Simulation summary

Compound & Case & Theory & Remark & Al 2p3/2 core-level shift with respect to the substrate line [eV] \\
\hline
bare amorphous Al2O3 & surface Al atom (bonded to 3 O, and to O of the adsorbate; 0.6 Å below the adsorbate-free surface's top heavy atom) beside reacted MeOH (split into CH3O (on Al) and H (on O)), coverage 0.90 per nm² & PBEsol ΔSCF on r2SCAN+rVV10 geometries & one small patch, and a learned potential made the glass; other products may be lower & 0.06 \\
AlN(0001), with OH on three in four of the top Al atoms and H2O on the rest & surface Al atom (bonded to 3 N, and to O of the adsorbate; 1.8 Å below the adsorbate-free surface's top heavy atom) beside reacted acetic acid (split into C2H3O2 (on Al) and H (on O)), coverage 1.00 per nm² & PBEsol ΔSCF on r2SCAN+rVV10 geometries & its lab check passed, but had no case like this; the slab has an unscreened polarization field; the surface is metastable, as it has a lower form; the slab's own field lowers the top's lines by roughly 0.55 eV against the substrate's; other products may be lower & 0.16 \\